[DFT (LDA)] Hf4Nb (space group P-3m1), at 2 GPa: change in cell volume = -1.518 %
[DFT-PBEsol] BaSnO2S (space group P4/mmm), at 3 GPa: change in cell volume = -2.871 %
[DFT-PBE] alpha-AlF3 (space group R-3c), at a pressure of 6 GPa: change in cell volume = -12.61 %
[DFT-PBE] YTaO4 (space group P-4m2), at a pressure of 9 GPa: change in cell volume = -4.751 %
[DFT (LDA)] CoSb6Te2 (space group P-62m), at a pressure of 4 GPa: change in cell volume = -6.043 %
[DFT (LDA)] ZnSc2SiO6 (space group I4/m), at a pressure of 4 GPa: change in cell volume = -1.890 %
[DFT-PBEsol] GeYSbS4 (space group I-4m2), at a pressure of 3 GPa: change in cell volume = -3.955 %
[DFT-PBEsol] ZrAgTeSe (space group R3m), at a pressure of 8 GPa: change in cell volume = -8.706 %
[DFT-r2SCAN] LaIr3Si2 (space group P6/mmm), at 7.5 GPa: change in cell volume = -3.247 %
[DFT-PBEsol] CuAu-ordered CuInSe2, at a pressure of 1 GPa: change in cell volume = -1.512 %
[rev-vdW-DF2] GeSiCSn (space group P3m1), at a pressure of 1 GPa: change in cell volume = -1.520 %
[DFT-PBE] IrCuAl6 (space group P-6m2), at a pressure of 2.5 GPa: change in cell volume = -2.097 %
[DFT (LDA)] IrPt2NiSi2 (space group R-3m), at 4 GPa: change in cell volume = -2.025 %
[DFT-PBEsol] Ta2O5 (space group I4/mmm), at a pressure of 5 GPa: change in cell volume = -3.156 %
[DFT-PBEsol] TiVMoN3 (space group P3m1), at a pressure of 6 GPa: change in cell volume = -1.716 %
[DFT-PBE] TiWO5 (space group I4mm), at 12 GPa: change in cell volume = -8.811 %
[DFT-PBE] FePtSb (space group P-62m), at a pressure of 2 GPa: change in cell volume = -1.657 %
[DFT (LDA)] CdAuSb (space group P4/nmm), at a pressure of 4 GPa: change in cell volume = -4.676 %
[DFT-PBE] Ba2ZrSnO6 (space group P4/mmm), at a pressure of 3 GPa: change in cell volume = -1.984 %
[DFT-PBE] Ta3VS10 (space group P4mm), at a pressure of 2 GPa: change in cell volume = -3.991 %
[DFT-PBEsol] tetragonal BaTiO3, at a pressure of 4 GPa: change in cell volume = -2.780 %
[DFT-r2SCAN] InGa2BN4 (space group P3m1), at 8 GPa: change in cell volume = -3.881 %
[rev-vdW-DF2] AlB3N4 (space group P-6m2), at a pressure of 8 GPa: change in cell volume = -17.01 %
[DFT-PBE] Nb4Pd3P8 (space group P-4m2), at a pressure of 6 GPa: change in cell volume = -3.415 %